Simulation summary

When Cu3K2FrP2 (R-3m) is calculated with HSE06 hybrid DFT, the computed smallest direct gap is 1.93 eV, the computed band gap with SOC is 1.93 eV and the computed minimum vertical band gap in the presence of SOC is 1.93 eV. When PbRb6Cl8 (R-3) is calculated with r2SCAN+rVV10, the computed smallest direct gap is 4.92 eV and the computed band gap with SOC is 4.03 eV.